Computed values

crystal  system  method  solution energy of V on the Ru site [eV]  solution energy of V on the Ru site at saturation [eV]  volume change per V atom substituting for Ru [Å³]
WC-type ruthenium monoboride  isolated V solute atom  r²SCAN  0.29  1.76  0.7